Simulation summary

- rutile TiO2 (space group P42/mnm, No. 136), Ga replacing Ti, charge +1, spin 1, about Cs symmetry, nucleus: Ti with 6 O at 1.84 to 2.13 Å, 2.13 Å from the atom with the most spin, mean of 2 alike: HSE isotropic ⁴⁷Ti hyperfine coupling a 1.48 MHz, axial ⁴⁷Ti hyperfine coupling b (A∥ = a + 2b) -0.08 MHz, quadrupole coupling eQVzz/h of ⁴⁷Ti -16.0 MHz, field-gradient asymmetry η 0.17, net spin on the atom (in its Voronoi cell) -0.021 electrons, net s spin on the atom (in its PAW sphere) -0.001 electrons